DFT results

reaction Mo((CH3)3CN)2(N(CH3)2)2* → Mo((CH3)3CN)2(CH3NCH2)(N(CH3)2)* + H* on Mo(321) precovered with 1.8 (CH3)3CN per nm², 1.67 nm² surface supercell
functional: rev-vdW-DF2
dTS(C-H), breaking bond: 1.53 angstrom
imaginary frequency of the transition state (magnitude, rigid slab): 1044 cm^-1
q_Bader(ads) at the TS: -1.89 e
ZPVE correction to the forward barrier height: -0.27 eV

reaction Ir(EtCp)(chd)* → Ir(cyclo[CH2CHCHCHCHCH])(EtCp)* + H* on Ir(211) precovered with 7.7 NH per nm², 1.82 nm² cell, chd: 1,3-cyclohexadiene
functional: rev-vdW-DF2
dTS(C-H), breaking bond: 1.58 angstrom
imaginary frequency of the transition state (magnitude, rigid slab): 632 cm^-1
q_Bader(ads) at the TS: -0.15 e
ZPVE correction to the forward barrier height: -0.08 eV

conversion of adsorbed CH2CHCO and adsorbed oxygen into adsorbed CHCHCO and adsorbed OH on Ni(111)
functional: rev-vdW-DF2
dTS(C-H), breaking bond: 1.44 angstrom
H-O separation at the saddle point for the nascent bond: 1.28 angstrom
imaginary frequency of the transition state (magnitude, rigid slab): 1569 cm^-1
q_Bader(ads) at the TS: -1.39 e
ZPVE correction to the forward barrier height: -0.14 eV

reaction Ru(chd)(CO)3* → Ru(cyclo[CH2CHCHCHCHCH])(CO)3* + H* on Al-terminated RuAl(100) precovered with 1.9 CH3CH(CH2)CH3 per nm², 1.61 nm² cell, chd: 1,3-cyclohexadiene
functional: rev-vdW-DF2
dTS(C-H), breaking bond: 1.52 angstrom
imaginary frequency of the transition state (magnitude, rigid slab): 1220 cm^-1
q_Bader(ads) at the TS: -2.10 e
ZPVE correction to the forward barrier height: -0.21 eV

reaction chd* → cyclo[CH2CHCHCHCHCH]* + H* on Mo/Si-terminated tetragonal MoSi2(110), chd: 1,3-cyclohexadiene
functional: rev-vdW-DF2
remark: the barrier may be too low, as DFT didn't follow the whole path
dTS(C-H), breaking bond: 1.71 angstrom
imaginary frequency of the transition state (magnitude, rigid slab): 99 cm^-1
q_Bader(ads) at the TS: -1.03 e
ZPVE correction to the forward barrier height: -0.10 eV

CH3N* → CH2N* + H*, Al/Cu-terminated θ-CuAl2(101)
functional: rev-vdW-DF2
dTS(C-H), breaking bond: 1.67 angstrom
imaginary frequency of the transition state (magnitude, rigid slab): 780 cm^-1
q_Bader(ads) at the TS: -1.54 e
ZPVE correction to the forward barrier height: -0.19 eV

the reaction Co(acac)3* → Co(CH3C(O)CHC(CH2)O)(acac)2* + H* on Si-terminated CoSi2(111) precovered with 6.1 H per nm², 1.49 nm² cell, acac: acetylacetonate
functional: rev-vdW-DF2
dTS(C-H), breaking bond: 1.53 angstrom
imaginary frequency of the transition state (magnitude, rigid slab): 1052 cm^-1
q_Bader(ads) at the TS: -1.34 e
ZPVE correction to the forward barrier height: -0.24 eV

HCHO* ⟶ HCO* + H* on the Si-terminated ZrSi2(021) surface (c < a < b)
functional: rev-vdW-DF2
dTS(C-H), breaking bond: 1.63 angstrom
imaginary frequency of the transition state (magnitude, rigid slab): 1092 cm^-1
q_Bader(ads) at the TS: -1.43 e
ZPVE correction to the forward barrier height: -0.16 eV

reaction Ti(CH3CH(CH3)O)2* → Ti(CH3CH(CH3)O)(CH3C(CH3)O)* + H* on Si/Ti-terminated C54-TiSi2(131) (axes a < b < c)
functional: rev-vdW-DF2
remark: the barrier may be too low, as DFT didn't follow the whole path
dTS(C-H), breaking bond: 1.65 angstrom
imaginary frequency of the transition state (magnitude, rigid slab): 761 cm^-1
q_Bader(ads) at the TS: -0.22 e
ZPVE correction to the forward barrier height: -0.18 eV

reaction Ru(dmbd)(CO)3* → Ru(CH3C(CH)C(CH2)CH3)(CO)3* + H* on Ru(10-15) precovered with 11.8 H per nm², 1.69 nm² cell, dmbd: 2,3-dimethylbutadiene
functional: rev-vdW-DF2
dTS(C-H), breaking bond: 1.59 angstrom
imaginary frequency of the transition state (magnitude, rigid slab): 768 cm^-1
q_Bader(ads) at the TS: -1.30 e
ZPVE correction to the forward barrier height: -0.16 eV

conversion of adsorbed CH2CHCH and adsorbed oxygen into adsorbed CHCHCH and adsorbed OH on Rh(100)
functional: rev-vdW-DF2
remark: a lower path, on which other bonds change too, may exist
dTS(C-H), breaking bond: 1.45 angstrom
H-O separation at the saddle point for the nascent bond: 1.35 angstrom
imaginary frequency of the transition state (magnitude, rigid slab): 1575 cm^-1
q_Bader(ads) at the TS: -0.95 e
ZPVE correction to the forward barrier height: -0.11 eV

the reaction CH3CHC* → CH2CHC* + H* on Si-terminated Mo5Si3(110)
functional: rev-vdW-DF2
dTS(C-H), breaking bond: 1.69 angstrom
imaginary frequency of the transition state (magnitude, rigid slab): 790 cm^-1
q_Bader(ads) at the TS: -1.50 e
ZPVE correction to the forward barrier height: -0.17 eV

surface reaction CH2CC* → CHCC* + H* on aluminum-terminated D023-ZrAl3(110)
functional: rev-vdW-DF2
dTS(C-H), breaking bond: 1.65 angstrom
imaginary frequency of the transition state (magnitude, rigid slab): 1315 cm^-1
q_Bader(ads) at the TS: -3.02 e
ZPVE correction to the forward barrier height: -0.18 eV

reaction NiCp(NO)* → Ni(cyclo[CCHCHCHCH])(NO)* + H* on Si-terminated NiSi2(111) precovered with 15.6 Si per nm², 1.15 nm² surface supercell
functional: rev-vdW-DF2
remark: the surface itself rearranges
dTS(C-H), breaking bond: 1.68 angstrom
imaginary frequency of the transition state (magnitude, rigid slab): 1085 cm^-1
q_Bader(ads) at the TS: -2.49 e
ZPVE correction to the forward barrier height: -0.20 eV

H-elimination step cyclo[CH2CH2CH2CH2CH2CH]* → cyclo[CH2CH2CH2CH2CHCH]* + H* on a Ti5Si3(0001) slab with Si/Ti termination
functional: rev-vdW-DF2
remark: the program warned about an electronic state
dTS(C-H), breaking bond: 1.81 angstrom
imaginary frequency of the transition state (magnitude, rigid slab): 477 cm^-1
q_Bader(ads) at the TS: -1.06 e
ZPVE correction to the forward barrier height: -0.19 eV

reaction Sc(Me-amd)3* → Sc(CH3NC(CH3)NCH2)(Me-amd)2* + H* on Al/Sc-terminated Al3Sc(111) precovered with 6.9 H per nm², 2.03 nm² cell, Me-amd: N,N'-dimethylacetamidinate
functional: rev-vdW-DF2
remark: the layer rearranges into a higher form than its reference, and a lower one may exist; the search may have missed a lower arrangement of the layer
dTS(C-H), breaking bond: 1.75 angstrom
imaginary frequency of the transition state (magnitude, rigid slab): 685 cm^-1
q_Bader(ads) at the TS: -1.37 e
ZPVE correction to the forward barrier height: -0.22 eV

dissociation of CH3CH2CH2CH3* into CH3CH2CH2CH2* and H* on the Si-terminated HfSi(210) surface (lattice parameters b < c < a)
functional: rev-vdW-DF2
dTS(C-H), breaking bond: 1.67 angstrom
imaginary frequency of the transition state (magnitude, rigid slab): 983 cm^-1
q_Bader(ads) at the TS: -0.56 e
ZPVE correction to the forward barrier height: -0.17 eV

reaction Ni(iPr-amd)* → Ni(CH3CH(CH3)NC(CH3)NC(CH3)CH3)* + H* on Al-terminated NiAl(100), iPr-amd: N,N'-diisopropylacetamidinate
functional: rev-vdW-DF2
remark: the barrier may be too low, as DFT didn't follow the whole path
dTS(C-H), breaking bond: 1.57 angstrom
imaginary frequency of the transition state (magnitude, rigid slab): 811 cm^-1
q_Bader(ads) at the TS: -3.41 e
ZPVE correction to the forward barrier height: -0.14 eV

the reaction CH3CCH2* → CH3CCH* + H* on Ni/Si-terminated NiSi(010) (axes b < a < c)
functional: rev-vdW-DF2
dTS(C-H), breaking bond: 1.46 angstrom
imaginary frequency of the transition state (magnitude, rigid slab): 843 cm^-1
q_Bader(ads) at the TS: -1.35 e
ZPVE correction to the forward barrier height: -0.14 eV

the reaction Me-amd* → CH3NC(CH3)NCH2* + H* on Al/Cu-terminated η2-CuAl(001) (axes b < c < a), Me-amd: N,N'-dimethylacetamidinate
functional: rev-vdW-DF2
dTS(C-H), breaking bond: 1.61 angstrom
imaginary frequency of the transition state (magnitude, rigid slab): 962 cm^-1
q_Bader(ads) at the TS: -1.50 e
ZPVE correction to the forward barrier height: -0.21 eV